Calculated properties

We ran PBEsol ΔSCF on r2SCAN+rVV10 geometries on a C atom (in C4H8O; bonded to 2 H and 2 C; C-C 1.52 Å) of reacted butanal (inserted into a surface Si-O bond) on amorphous SiO2 with 4.1 OH per nm² (coverage 0.69 per nm²) (remark: its lab check passed, but had no case like this; one small patch, and a learned potential made the glass; the surface is metastable, as it has a lower form; other products may be lower) and found that its C 1s binding energy (referenced to the vacuum level of the adsorbate-free surface, calibrated to one measured line) is 290.20 eV.

We ran PBEsol ΔSCF on r2SCAN+rVV10 geometries on a C atom (bonded to H and 2 C; one of 4 alike) of intact adsorbed benzotriazole on Ru(0001)-p(2×2)-O (θ = 1/4, hcp sites) (adsorbed at an areal density of 0.99/nm²) (remark: its lab check passed, but had no case like this) and found that its binding energy of the C 1s photoemission line (zero at the Fermi level, calibrated using one measured line) is 284.02 eV.

When a C atom (in C6H18HfN3; bonded to 3 H and N; one of 6 alike) of the adsorbed product of the step O-H* + Hf(NMe2)4 → O-Hf(NMe2)3* + HNMe2 on a-HfO2 functionalized with OH at 6.7 groups/nm² (adsorbed at an areal density of 0.84/nm²) is calculated with HSE06 ΔSCF on r2SCAN+rVV10 geometries (remark: its lab check passed, but had no case like this; one small patch, and a learned potential made the glass; the product may have lower forms), the C 1s binding energy (referenced to the vacuum level of the adsorbate-free surface, calibrated to one measured line) is 290.23 eV.

When a C atom (bonded to H, 2 C and Co, and to 2 Mo of the surface) of intact adsorbed CoCp2 on clean Mo(110) (adsorbed at an areal density of 0.89/nm²) is calculated with PBEsol ΔSCF on r2SCAN+rVV10 geometries (remark: its lab check passed, but had no case like this; partly dissociated, with a bond stretched by over 18%), the binding energy of the C 1s photoemission line (zero at the Fermi level, calibrated using one measured line) is 284.99 eV.